Simulation summary

## LuY$_{2}$Pt (Pnma, orthorhombic)
r2SCAN results
remark: the magnetic order is undecided
largest atomic moment: 0.17 μB
magnetisation: 0.12 T
size of the spin polarisation at Fermi level: 23 %
lead of parallel spins over the best other order: 1 meV per magnetic atom

## Li$_{2}$PtSb (F$\bar{4}$3m, cubic)
r²SCAN+rVV10 results
magnetic moment: 0.00 μB/atom

## CaThSc2Si2 (P4/nmm)
r2SCAN results
formation energy: -0.60 eV/atom

## strontium aluminum niobate (Fm$\bar{3}$m, cubic)
PBEsol results
magnetic moment: 0.00 μB/atom

## Te–Al pair in 4-µm-thick silicon with a doping concentration of 5×10¹⁴ cm⁻³
drift-diffusion with capture rates from HSE06-corrected PBE levels and PBE couplings results
log10 of the dark current: -21.5 A/cm²

## Na$_{3}$NbI$_{2}$F$_{6}$(01$\bar{1}$2) surface (P$\bar{3}$, trigonal), same orientation, cut at a different position
r²SCAN+rVV10 results
remark: may be polar
surface energy: 0.60 J/m2

## palladium(II) nitrate (P2$_{1}$/c, monoclinic), interstitial H
the study of a defect (r²SCAN+rVV10, against HSE06's band edges) results
defect's formation energy in mid-gap, under the growth that favours it: 2.25 eV

## ThCu5Sb (P21/m)
r2SCAN results
magnetic moment: 0.00 μB/atom

## LiGeBr$_{3}$ (R$\bar{3}$, rhombohedral)
r²SCAN+rVV10 results
hole self-trapping energy: 0.51 eV
depth of the self-trapped hole's level: 1.42 eV

## Ga-doped Si(001) with −3.5% applied strain in As ambient (Δμ_As = −0.2 eV)
Our DFT code (LDA) results
surface energy: 0.551 J/m²
clearing potential: -0.940 eV
mean surface stress: 1.81 N/m
distance to a phase boundary: 0.74 eV
segregation energy: -0.220 eV

## CoAl$_{3}$O$_{6}$ (R$\bar{3}$, rhombohedral)
r2SCAN results
formation energy: -2.79 eV/atom

## cubic tin tungstate
r2SCAN results
hole self-trapping energy: 0.94 eV
depth of the self-trapped hole's level: 2.54 eV

## NdRhIn$_{2}$ (Cmcm, orthorhombic)
r2SCAN results
formation energy: -0.73 eV/atom

## L10 manganese aluminum
r2SCAN results
density: 4.90 g/cm³
energy above competing phases: -66 meV/atom
cohesive energy: 3.73 eV/atom
states at Fermi level: 0.36 per eV per atom
experimental value: MnAl (τ (L1_0), P4/mmm): density = 5.2 g/cm³

## CdTe containing 10^19.6 Na atoms/cm³, grown at 1000 °C and anion richness 1 (0 = anion-poor, 1 = anion-rich)
VASP (PBEsol) results
log10 of the holes per cm³: 19.40
log10 of the compensating charge per cm³: 18.73

## ZrZn (Pm$\bar{3}$m, cubic)
r2SCAN results
formation energy: -0.32 eV/atom

## Li$_{4}$Sr$_{3}$AlP$_{2}$ (R3m, rhombohedral)
r2SCAN results
largest atomic moment: 0.05 μB
magnetisation: 0.01 T
size of the spin polarisation at Fermi level: 46 %
lead of parallel spins over the best other order: 16.5 meV per magnetic atom

## NpAsSe (P2$_{1}$/m, monoclinic)
r2SCAN results
magnetic moment: 0.00 μB/atom

## Ra$_{2}$FeNbO$_{6}$ (R$\bar{3}$m, rhombohedral)
r2SCAN results
largest atomic moment: 3.76 μB
magnetisation: 0.00 T
lead of parallel spins over the best other order: -254 meV per magnetic atom

## RbBaH$_{3}$ (R$\bar{3}$, rhombohedral)
r²SCAN+rVV10 results
density: 2.94 g/cm³
energy above competing phases: 120 meV/atom
cohesive energy: 2.40 eV/atom

## SnSi$_{37}$ (R3, rhombohedral)
r2SCAN results
bulk modulus: 95 GPa

## LaZrTaO6 (P312)
r²SCAN+rVV10 results
density: 6.55 g/cm³
energy above competing phases: 72 meV/atom
cohesive energy: 7.54 eV/atom

## AcPt$_{2}$Pb(001) surface (Pmma, orthorhombic)
r²SCAN+rVV10 results
work function: 3.46 eV

## magnetoplumbite-type calcium hexaaluminate
r2SCAN results
density: 3.80 g/cm³
energy above competing phases: 2 meV/atom
cohesive energy: 6.41 eV/atom
experimental value: density = 3.69 g/cm³ (hibonite)